Calculated properties

CaIr2Si2 (space group I4/mmm) by r2SCAN meta-GGA → net moment 0.00 μB/atom
RbScTe2 (space group R-3m) by r2SCAN+rVV10 → net moment 0.00 μB/atom